First-principles data

Si vacancy near the Al₂O₃/4H-SiC(0001) interface, depth 5.9 Å in 4H-SiC from interface 1, Si-face (0001) 4H-SiC/Al₂O₃, 4-fold C-coordinated site | HSE06 hybrid DFT (remark: one site in one model; this method missed its lab check) | vertical transition level for charge -2 to -3 above the VBM of 4H-SiC 3.04 eV | relaxation energy after the vertical transition from charge -2 to -3 0.34 eV | vertical transition level for charge -3 to -2 above the VBM of 4H-SiC 2.37 eV | relaxation energy after the vertical transition from charge -3 to -2 0.33 eV | mass-weighted distortion ΔQ (-2/-3) 0.8 amu^½ Å
SiO₂(101) (α-cristobalite, 4.9 single silanols/nm²), reaction O-WF5* + Me2NNH2 → O-WF4(NHNMe2)* + HF (co-reactant's ligand exchange; following O-H* + WF6 → O-WF5* + HF; the grafted W is bonded to one O of the surface), calculated in a cell of 1.63 square nanometers | rev-vdW-DF2//r2SCAN+rVV10 (remark: not checked against measurements) | reactant adsorption energy (negative if bound) -1.11 eV | net energy change from isolated reactants to isolated products -0.18 eV | relative energy of the adsorbed product state before desorption (separated reactants = 0) -0.70 eV | desorption energy of the gas-phase product 0.53 eV
Ni(s) formation from Ni(CH₂CHCH₂)₂(g) and 12 H₂O(g) with 6 CO₂(g) and 17 H₂(g) as by-products | optB88-vdW//rev-vdW-DF2 (remark: this method missed its lab check, putting depositions too far uphill) | ΔE_rxn (electronic) 3.97 eV | reaction free energy ΔG(T = 200 °C, p_i = 1 bar for each gas) -3.89 eV | reaction free energy ΔG(T = 300 °C, p_i = 1 bar for each gas) -4.92 eV | reaction free energy ΔG(T = 400 °C, p_i = 1 bar for each gas) -5.99 eV
4H-SiC (P6₃mc), Ca_Si defect, 4H, site Si_k, q = +1, 2S = 3 | HSE06 (partly with r2SCAN force constants) + T-matrix (remark: not checked against measurements; the defect's scattering is probably a little low; a charged defect's resonance can depend on the cell's size; leaves out scattering by the defect's spin or reorientation; from a small supercell, whose images affect the defect strongly) | lowest resonance frequency in phonon scattering from the phase shifts, including broad resonances 3.9 THz
HCOOH* → HCOO* + H* on Ru(0001) precovered with 1.3 hfac nm⁻², 1.59 nm² cell, hfac: hexafluoroacetylacetonate | rev-vdW-DF2 (remark: this method missed its lab check on clean surfaces' barriers; any barrier to entering the layer is left out) | E_a,app (from the gas-phase reactant) -0.60 eV
bare, unpassivated (110) GaAs, O atom (bonded to 3 Ga of the surface) of reacted N2O (split into N2 (with no bond to the surface) and O (on Ga)), adsorbed at a surface density of 0.74 × 10¹⁴ per cm² | r2SCAN ΔSCF on r2SCAN+rVV10 geometries (remark: not checked against measurements; other products may be lower) | ΔBE(O 1s) vs. O bonded to N in N₂O(g) -6.72 eV | initial-state contribution to the oxygen 1s chemical shift from oxygen bonded to nitrogen in N₂O vapour -2.28 eV | final-state contribution to the O 1s core-level shift relative to O bonded to N in gas-phase N₂O -4.44 eV
zinc-blende BP (F-43m), interstitial Ar, in the growth that favours it most, with chemical potentials relative to the elements of 0 eV for Ar | r2SCAN with HSE06 band edges (remark: a lower state may be missing; not checked against measurements) | defect formation energy of the +1 charge state for E_F at the valence band edge 11.76 eV | defect formation energy of the 0 charge state for E_F at the valence band edge 12.62 eV | defect formation energy with E_F halfway between the VBM and CBM 12.62 eV
GaN, Beᵢ–Fe_Ga center, charge +2, spin 5/2, about Cs symmetry, nucleus: Fe with 4 N at 1.95 to 2.10 Å, part of the defect and with the most spin | r2SCAN on HSE06 geometries (remark: transition-metal guests' couplings missed their lab check; the orbital term is left out, and may be large) | isotropic component of the ⁵⁷Fe A tensor -10.3 MHz | ⁵⁷Fe dipolar hyperfine parameter A_dip (A∥ = A_iso + 2A_dip) -0.20 MHz
near-interface Si dangling bond (3 × N back bonds) with SH added, Si₃N₄ on polar GaN faces, N-face (0001̄) GaN/a-Si₃N₄ interface 2, 5.1 Å into the Si₃N₄ | TASK (remark: one site in one model; a metastable level in HSE06; a lower structure may be missing; the defect moves or rebonds away from this site; the carrier is trapped on other atoms nearby; the same calculation in HSE06 missed its lab check) | thermodynamic charge transition level ε(+1/0) referenced to the GaN valence band maximum 0.54 eV
Cl_i in a-In-Zn-O (In:Zn = 1:1), averaged across sites | HSE06 hybrid DFT (remark: a learned potential made the glass; not checked against measurements; a lower hop is often missed; one hop doesn't show how mobile it is) | minimum single-hop activation energy for Cl migration, q = -1 1.45 eV
am-Ga₂O₃, Ga atom (bonded to 5 O; 2.94 Å from the defect) at interstitial H (charge -1; as a hydroxyl; nearest metals Ga at 2.4 Å, Ga at 2.6 Å, Ga at 2.8 Å, Ga at 2.8 Å and Ga at 2.9 Å) | HSE06 on r2SCAN geometries (remark: such values missed their lab check; a learned potential made the glass; metals trap two of the electrons) | NQCC C_Q for Ga-71 20.2 MHz
single-layer TaOCl₂ with the NbOI₂-type structure, initialized with a polar distortion and relaxed | PBEsol with spin-orbit coupling (remark: not checked against measurements; it has no polar well) | VBM at S relative to the vacuum level above -5.607 eV | conduction band minimum at Y relative to the top vacuum level -4.842 eV